| Formula | Space group | Case | Theory | Remark | Result |
|---|---|---|---|---|---|
| ordered Rb0.6Na0.4Br | I4/mmm, no. 139 | (001) plane strained biaxially by +4.5%, remaining dimensions unchanged | PBE | - | mean distance to the nearest neighbour 3.216 Å; shortest distance from Rb to its first shell of neighbours 3.299 Å; longest distance from Rb to its first shell of neighbours 3.612 Å |
| ordered WTe0.5Se1.5 | - | freestanding sheet | HSE06@PBE | - | calculated band gap 2.00 eV |
| titanium orthosilicate | C2, no. 5 | +1% (001) biaxial strain | PBE | - | calculated smallest direct gap 3.773 eV |
| NdLaTe6 | - | freestanding sheet | PBEsol | doubtful | density of states within about 0.2 eV of the Fermi level 0.565 states/eV per atom; spin polarisation near the Fermi level 61.97 % |
| ordered CdS0.5Se0.5 | - | freestanding sheet | revTPSS | doubtful | electron affinity 4.57 eV |
| HfSi2O6 | C222, no. 21 | external pressure of 4 GPa | PBE | - | lattice constant a 5.176 Å; lattice constant b 9.758 Å; lattice constant c 5.994 Å; density 3.627 g/cm³; mean distance to the nearest neighbour 1.659 Å; mean distance from the Hf site to its 4 nearest neighbours 1.939 Å |
| ordered CdSe0.5Te0.5 | P-4m2, no. 115 | - | PBEsol | - | calculated band gap 0.40 eV |
| MoRu | P-6m2, no. 187 | -2% uniaxial strain parallel to [11-20] | MACE-MPA-0 (machine-learned potential) | - | energy relative to the unstrained cell 4.667 meV/atom; uniaxial stress, positive in tension -5.132 GPa |
| wurtzite AlN | P63mc | +2% uniaxial strain along [11-20], other dimensions held | PBE | - | energy relative to the unstrained cell 4.711 meV/atom; uniaxial stress, positive in tension 7.154 GPa |
| RhAl | R-3m | - | PBEsol | - | density of states within about 0.2 eV of the Fermi level 0.695 states/eV per atom; mean Fermi velocity 5.305 10⁵ m/s |
| Zr9Mn4P | Cmcm | - | PBE | - | calculated gap between filled and empty bands at the mesh's k-points, which can be wider than the band gap (0 if under 0.1 eV) 0.00 eV |
| Ca3Ti2SnO9 | P4/mmm | - | MACE-MPA-0 (machine-learned potential) | without LO-TO splitting | top optical phonon 821 cm⁻¹ |